Calculations on a Ga atom (with a share of the trapped electrons; neighbours O at 1.92, 1.96 and 1.97 Å; nearest metal Zn at 2.46 Å; 2.87 Å from the defect) at an O vacancy holding one H (charge -1; as H on metal; the missing O was bonded to 1 In, 2 Ga and 1 Zn; nearest metals Zn at 1.8 Å, Ga at 2.2 Å, Ga at 2.4 Å, In at 2.5 Å and Ga at 2.9 Å) in amorphous InGaZnO4 with r²SCAN (remark: a learned potential made the glass; it may ionize in a larger cell; metals trap two of the electrons, and in HSE06 such forms are almost never as stable as charge +1; includes a lasting rearrangement of the glass) yield a gain of s electrons in the atom's sphere (relative to the same atom without the defect) of 0.15.
With r²SCAN, we obtain for an In atom (with a share of the trapped electrons; neighbours O at 2.03, 2.10 and 2.16 Å; nearest metal Zn at 2.67 Å; 1.83 Å from the defect) at an O vacancy (charge 0; the missing O was bonded to 3 In and 1 Zn; nearest metals Zn at 1.7 Å, In at 1.8 Å, In at 2.2 Å, In at 2.6 Å and Zn at 3.5 Å) in amorphous multicomponent oxide with In, Ga and Zn cations in a mole ratio of 2:1:1 (remark: a learned potential made the glass) a gain of s electrons in the atom's sphere (relative to the same atom without the defect) of 0.10.
Calculations on an In atom (with a share of the trapped electrons; neighbours O at 2.12, 2.13, 2.27, 2.48 and 2.52 Å; nearest metal In at 2.98 Å; 3.8 Å from the defect) at interstitial H (charge -1; as a hydroxyl; nearest metals In at 2.6 Å, In at 2.8 Å, In at 2.8 Å, In at 2.9 Å and Ga at 3.0 Å) in amorphous oxide of In and Ga in the atomic ratio 3:1 with r²SCAN (remark: a learned potential made the glass; the structure isn't a minimum in HSE06; it may ionize in a larger cell; metals trap two of the electrons, and in HSE06 such forms are almost never as stable as charge +1; includes a lasting rearrangement of the glass) yield a gain of s electrons in the atom's sphere (relative to the same atom without the defect) of 0.10.
With r²SCAN, we obtain for a Ga atom (with a share of the trapped electrons; neighbours O at 1.94, 1.95, 1.97 and 2.19 Å; nearest metal In at 2.81 Å; 1.69 Å from the defect) at an O vacancy holding one H (charge -1; as H on metal; the missing O was bonded to 3 In and 1 Zn; nearest metals Ga at 1.7 Å, In at 1.7 Å, In at 2.5 Å, In at 2.9 Å and Zn at 3.2 Å) in amorphous In-Ga-Zn oxide (In:Ga:Zn = 4:1:1) (remark: a learned potential made the glass; metals trap two of the electrons, and in HSE06 such forms are almost never as stable as charge +1) a gain of s electrons in the atom's sphere (relative to the same atom without the defect) of 0.08.
Calculations on an In atom (with a share of the trapped electrons; neighbours O at 2.13, 2.18 and 2.34 Å; nearest metal Zn at 2.61 Å; 2.87 Å from the defect) at interstitial H (charge -1; as a hydroxyl; nearest metals In at 2.7 Å, In at 2.8 Å, In at 2.9 Å, Ga at 2.9 Å and Zn at 3.1 Å) in amorphous In-Ga-Zn oxide (In:Ga:Zn = 3:1:1) with r²SCAN (remark: a learned potential made the glass; it may ionize in a larger cell; metals trap two of the electrons, and in HSE06 such forms are almost never as stable as charge +1; includes a lasting rearrangement of the glass) yield a gain of s electrons in the atom's sphere (relative to the same atom without the defect) of 0.26.
Calculations on an In atom (with a share of the trapped electrons; neighbours O at 2.13, 2.13 and 2.14 Å; nearest metal Zn at 2.92 Å; 2.63 Å from the defect) at an O vacancy holding one H (charge -1; as H on metal; the missing O was bonded to 4 In; nearest metals In at 2.2 Å, In at 2.4 Å, In at 2.5 Å, In at 2.6 Å and In at 2.6 Å) in amorphous multicomponent oxide with In, Ga and Zn cations in a mole ratio of 10:1:1 with r²SCAN (remark: a learned potential made the glass; it may ionize in a larger cell; metals trap two of the electrons, and in HSE06 such forms are almost never as stable as charge +1) yield a gain of s electrons in the atom's sphere (relative to the same atom without the defect) of 0.19.